| Formula | Symmetry | System | Method | Remark | Result |
|---|---|---|---|---|---|
| m-HfO2 | - | Hg-for-Hf substitution (Hg_{Hf}), μ_tot(q = +1) = 1 μB, μ_tot(q = 0) = 0 μB | DD-r2SCAN | - | mass-weighted displacement ΔQ between the charge states (+1/0) 6.56 amu^½ Å; largest displacement of an atom between the charge states (+1/0) 0.42 Å |
| alpha-quartz SiO2 | - | Ag at an interstitial site (Ag_{i}), spin magnetic moments of 1 and 0 μB in charge states 0 and -1, respectively, metastable in charge state 0 | HSE06 | one charge is never the lowest (negative U) | mass-weighted displacement ΔQ between the charge states (0/-1) 2.42 amu^½ Å; largest displacement of an atom between the charge states (0/-1) 0.17 Å |
| beta-Si3N4 | P63/m | Os on Si's site, net spin 2 μB at charge -4 and 1 μB at charge -5, in a metastable form at charge -5 | DD-r2SCAN | one charge is never the lowest (negative U); the spin is unsure; an unsure charge correction | mass-weighted displacement ΔQ between the charge states (-4/-5) 3.32 amu^½ Å; largest displacement of an atom between the charge states (-4/-5) 0.44 Å |
| 4H-SiC | - | Ta at an interstitial site (Ta_{i}), μ_tot(q = +3) = 0 μB, μ_tot(q = +2) = 1 μB | r²SCAN | - | mass-weighted displacement ΔQ between the charge states (+3/+2) 1.85 amu^½ Å; largest displacement of an atom between the charge states (+3/+2) 0.12 Å |
| diamond cubic Si | Fd-3m | complex formed by a substitutional Au atom and a substitutional Al atom (Au_{Si}–Al_{Si}), μ_tot(q = -1) = 1 μB, μ_tot(q = -2) = 0 μB | DD-r2SCAN | - | mass-weighted displacement ΔQ between the charge states (-1/-2) 2.17 amu^½ Å; largest displacement of an atom between the charge states (-1/-2) 0.11 Å |